Q: What does r2SCAN give for a neutral Sc vacancy (V_{Sc}) in GaAl₂Sc₃N₆ (R3, rhombohedral) (24-atom cell, from the pure elements)?
A: The defect formation energy is 10.13 eV.

Task: estimate the r2SCAN+D3(BJ) result for a neutral S vacancy (V_{S}) in Hf₃SSe₅ (P3m1, trigonal) (36-atom cell, from the pure elements).
Answer: defect formation energy 4.77 eV

Q: What does PET-OMat-S (machine-learned potential) give for a neutral Al-on-In antisite in InAlN2 (P3m1) (36-atom cell, from the pure elements)?
A: The defect formation energy is -3.24 eV.

Q: What does PBE give for a neutral Ge vacancy (V_{Ge}) in Zr₂GeSiS₂ (P4̄m2, tetragonal) (24-atom cell, from the pure elements) (remark: doubtful: it includes the strain energy of another functional's geometry)?
A: The defect formation energy is 1.70 eV.